First-principles data

Calculations on the etch step *CuCl + *Cl → CuCl2(g) (the Cu is an adatom, and takes Cl from the terrace) on Cu(111) with 4.6 Cl per nm² on its terrace (0.88 nm² cell) with r²SCAN+rVV10 yield an interatomic Cu-Cl distance in the activated complex (bond made by the reaction) of 2.49 angstrom, a Cu-Cl distance at the transition state, a bond that the reaction breaks, shorter of two of 2.46 angstrom, a Cu-Cl interatomic distance at the saddle point, longer of two bonds the reaction breaks of 3.46 angstrom and a lower limit of the imaginary vibrational frequency at the transition state of 44 cm^-1.